r2SCAN, with a whole hole predicts that SnB2O3F2 [P31m, trigonal] (element: B, hole: whole) has a first inflection of the B K edge with a whole hole of 195.7 eV, a first peak of the B K edge with a whole hole of 198.6 eV, a cross-section at the first peak of the B K edge with a whole hole of 18.640 Mb and a tallest peak of the B K edge with a whole hole of 198.6 eV.

r2SCAN, with a whole hole gives Mg3(BO3)F3 [P63/m] (element: B, hole: whole) a first inflection of the B K edge with a whole hole of 192.6 eV, a first peak of the B K edge with a whole hole of 193.0 eV, a cross-section at the first peak of the B K edge with a whole hole of 11.519 Mb and a tallest peak of the B K edge with a whole hole of 193.0 eV.